We ran r2SCAN on HSE06 geometries on In$_{\mathrm{Si}}$ in 4H-silicon carbide (4H polytype, charge 0, spin 1/2, on the hexagonal site of Si, about C1 symmetry, nucleus: C with 3 Si at 1.84 to 1.86 Å and 1 In at 2.13 Å, 3.47 Å from the atom with the most spin) (remark: in a test radical the isotropic part was over 25% off the all-electron value) and found that its isotropic ¹³C hyperfine coupling a is 21.4 MHz and its axial ¹³C hyperfine coupling b (A∥ = a + 2b) is 15.8 MHz.